Simulation summary

## Pt2B [P63/mmc], beryllium incorporated on the platinum sublattice, site fraction 1/16
GGA-PBEsol results
substitution energy: 0.09 eV

## MgCu4Bi [F-43m], Pt substituting for Cu, 1 in 16
PET-OMat-S (machine-learned potential) results
substitution energy: -0.89 eV

## ordered In0.5Ga0.375Al0.125Se [P-42m], mercury incorporated on the indium sublattice, site fraction 1/8
HSE results
remark: doubtful: it includes the strain energy of another functional's geometry
substitution energy: 0.93 eV

## Zr4ZnGa [I422], tin incorporated on the gallium sublattice, site fraction 1/4
GGA-PBEsol results
substitution energy: 0.17 eV

## KNa2LaCl6 [R3], Mg substituting for Na (site 1 of 2), 1 in 6
HSE results
remark: doubtful: it includes the strain energy of another functional's geometry
substitution energy: 2.17 eV

## beta-MoB2, aluminum incorporated on the molybdenum sublattice, site fraction 1/8
PET-OMat-S (machine-learned potential) results
substitution energy: 1.88 eV

## ordered Mg0.25Cd0.5Hg0.25S [I-42m], arsenic incorporated on the sulfur sublattice, site fraction 1/16
r2SCAN+D3(BJ)-ATM results
remark: doubtful: it includes the strain energy of another functional's geometry
substitution energy: 2.61 eV

## Ag3Al [C2/c], Pd substituting for Ag (next to 8 Ag and 4 Al), 1 in 24
HSE results
remark: doubtful: it includes the strain energy of another functional's geometry
substitution energy: -1.17 eV